First-principles data

1. the reaction BH2Cl* → BHCl* + H* on Mo(321): rev-vdW-DF2 (remark: further bonds break past the saddle) TS B···H distance (bond cleavage) 1.64 Å, ν‡ (magnitude of the imaginary frequency, fixed slab) 579 cm⁻¹, total net Bader charge of the adsorbed species in the TS geometry -1.08 e, zero-point energy correction to the forward activation energy -0.16 eV